{"formula": "orthorhombic PbCd4Se5 (lead cadmium selenide)", "sg": "Imm2", "xc": "HSE06", "distance from Se to its farthest first-shell neighbor [angstrom]": 2.990}
{"formula": "ZrSeTe", "sg": "I212121", "case": "+0.5% uniaxial strain along [010]", "xc": "HSE06", "distance from Se to its farthest first-shell neighbor [angstrom]": 2.530, "mean strain normal to the load axis [%]": -0.100}
{"formula": "monoclinic Hf2TiSe6 (hafnium titanium selenide)", "sg": "C2/m", "case": "-0.5% strain applied along the [010] axis", "xc": "HSE06+D3", "distance from Se to its farthest first-shell neighbor [angstrom]": 2.670, "mean strain normal to the load axis [%]": 0.063}
{"formula": "monoclinic ZrSn2PtSe8 (zirconium tin platinum selenide)", "sg": "P2/m", "case": "external pressure of 2 GPa", "xc": "HSE06+D3", "distance from Se to its farthest first-shell neighbor [angstrom]": 2.698, "ΔV/V_0 [%]": -7.280}